DFT results

[DFT (LDA)] Sb2S3 (antimony trisulfide), free-standing 2D crystal, lattice fixed to that of Sb2Se3: hole mass (harmonic mean over directions) = 0.708 m_e
[mBJ] CaTiO3 (calcium titanate) [R-3, No. 148] (remark: doubtful): hole mass (harmonic mean over directions) = 2.872 m_e